| crystal | symmetry | case | theory | result |
|---|---|---|---|---|
| intermetallic NiCu | I41/amd, no. 141 | +1.5% (001) biaxial strain | MACE-MPA-0 (machine-learned potential) | energy relative to the unstrained structure 2.195 meV atom⁻¹; mean in-plane stress (negative in compression) 1.989 GPa |
| Cd2SnZnO4 (cadmium tin zinc oxide) | Pm, no. 6 | -2.4% (001) biaxial strain | r²SCAN+D3(BJ) | energy relative to the unstrained structure 6.009 meV atom⁻¹; mean in-plane stress (negative in compression) -2.507 GPa |
| PbSnSSe | Pmm2, no. 25 | sheared by +1.5% between the [010] and [100] axes | r²SCAN | energy relative to the unstrained structure 0.307 meV atom⁻¹; τ_shear 0.245 GPa |
| hexagonal gallium(II) sulfide | - | +1% (0001) biaxial strain | MACE-MPA-0+D3(BJ) (machine-learned potential) | energy relative to the unstrained structure 1.953 meV atom⁻¹; mean in-plane stress (negative in compression) 1.366 GPa |
| Sr2TiHfO6 (strontium titanium hafnium oxide) | Amm2, no. 38 | -1% (001) biaxial strain | PET-OMAD-S+D3(BJ) (machine-learned potential) | energy relative to the unstrained structure 2.587 meV atom⁻¹; mean in-plane stress (negative in compression) -3.312 GPa |
| Li2ZnOSe | P4/mmm | +2.4% uniaxial strain along [100] | MACE-MPA-0 (machine-learned potential) | energy relative to the unstrained structure 1.986 meV atom⁻¹; σ (uniaxial, tension positive) 1.970 GPa |
| In2GaAlO6 (indium gallium aluminum oxide) | P-6m2, no. 187 | -1.6% uniaxial deformation along [0001] | MACE-MPA-0+D3(BJ) (machine-learned potential) | energy relative to the unstrained structure 1.932 meV atom⁻¹; σ (uniaxial, tension positive) -3.369 GPa |
| Zn7S4Se3 | R3m, no. 160 | +0.75% (0001) biaxial strain | PET-OMat-S (machine-learned potential) | energy relative to the unstrained structure 1.008 meV atom⁻¹; mean in-plane stress (negative in compression) 0.976 GPa |
| MgZn3O4 | Amm2 | -2.4% uniaxial strain along [010], other dimensions held | GGA-PBEsol | energy relative to the unstrained structure 4.861 meV atom⁻¹; σ (uniaxial, tension positive) -5.196 GPa |
| Hf4Co7Ge6 (hafnium cobalt germanide) | Im-3m, no. 229 | -1.2% (110) biaxial strain | GGA-PBEsol | energy relative to the unstrained structure 5.005 meV atom⁻¹; mean in-plane stress (negative in compression) -4.995 GPa |
| WMoN2 (tungsten molybdenum nitride) | Imm2, no. 44 | +0.5% uniaxial deformation along [100] | SevenNet-l3i5 (machine-learned potential) | energy relative to the unstrained structure 0.266 meV atom⁻¹; σ (uniaxial, tension positive) 1.671 GPa |
| BaSrHf2O6 (barium strontium hafnium oxide) | Pmm2, no. 25 | +3.6% uniaxial deformation along [001] | PET-OMAD-S (machine-learned potential) | energy relative to the unstrained structure 11.62 meV atom⁻¹; σ (uniaxial, tension positive) 7.266 GPa |